Computed values

At the CCSD(T) with measured sublimation enthalpies level, the reaction Ni(acac)2(g) + 6 HCOOH(g) → Ni(s) + 16 CO(g) + 13 H2(g) (acac: acetylacetonate) shows a ΔH(298 K) of reaction of 12.58 eV.